Calculated properties

Calculations on Co substituting for Mg in MgAl2O4 (Cmcm) (1 in 6) with DFT (r2SCAN) yield a total magnetization of the cell of 3 μB and a maximum atom-resolved spin moment of 2.625 μB.
Calculations on Si incorporated on the Ge sublattice (Si(Ge)) in manganese germanide Mn2Ge (P6_3/mmc) (1 out of 12) with hybrid DFT (HSE06) (remark: doubtful: it includes the strain energy of another functional's geometry) yield an energy of substitution of -0.1 eV.
Calculations on TiVGe (I4/mmm) with PET-OMat-S (machine-learned potential) yield an E_form of -0.6 eV atom⁻¹.
With DFT (r2SCAN), we obtain for the (100) surface of Co2Pd6Ni (Fmmm) (5.7 Å film) a magnetic moment per atom of 0.8 Bohr magnetons per atom.
Calculations on the intermetallic Mg2LaAu4Zn(11-20) surface (R-3m) (9.0 Å slab) with r2SCAN+D3(BJ)-ATM yield a DOS within ~0.2 eV of EF of 0.546 states/eV per atom.
With HISS, we obtain for 2H-WSe2 (P63/mmc) a calculated largest Eg near the Fermi energy of 1.550 eV and a calculated HOMO-LUMO gap of 1.550 eV. As measured, WSe2 (P63/mmc) has a band gap of 1.16 eV (single crystal, indirect, photocurrent spectroscopy).
With WC, we obtain for Ca incorporated on the Sr sublattice (Ca(Sr)) in Sr2Au4Ge3Sb (C222) (1 out of 6) (remark: doubtful: it includes the strain energy of another functional's geometry) an energy of substitution of 0.4 eV.
With optPBE-vdW, we obtain for a (100) film of intermetallic BaMgIn3 (≈7-Å-thick layer) a workfunction of 3.8 eV.
Calculations on a (100)-oriented surface of hafnium tungsten oxide HfWO4 (P4/nmm) (5.3 Å slab) with DFT-LDA (remark: doubtful: the cells may differ in a second way, such as a distortion that only some of them made, so their differences needn't come from the stated change) yield a specific surface energy of 2.2 J m⁻².
With MACE-MPA-0 (machine-learned potential), we obtain for the manganese copper telluride MnCu3Te4 (P-43m) a B0 of 23 GPa.
Calculations on O substituting for F in K5H4F (Immm) (1 in 5) with DD-RSH-CAM (remark: doubtful) yield a calculated largest Eg near the Fermi energy of 5.558 eV.
With hybrid DFT (HSE06), we obtain for Cr substituting for Co in C15 NbCo2 (Fd-3m) (1 in 16) (remark: doubtful: it includes the strain energy of another functional's geometry) an energy of substitution of 0.2 eV.
With hybrid DFT (HSE06), we obtain for a (001)-oriented surface of hafnium vanadium carbide Hf2V2C3 (C2/m) (14.9 Å slab) (remark: doubtful) a workfunction of 4.1 eV.
With DFT-LDA, we obtain for Rh4NiZn (C2/m) a calculated band gap Eg of 0.0 eV.
With DFT-LDA, we obtain for half-Heusler TiCoAs a volume per atom of 14 Å^3/atom.
With optB88-vdW, we obtain for Cu incorporated on the Ag sublattice (Cu(Ag)) (next to 9 Ag and 5 Sc) in intermetallic Sc2Ag3 (I4/mmm) (1 out of 15) a DOS within ~0.4 eV of EF of 0.736 states/eV per atom.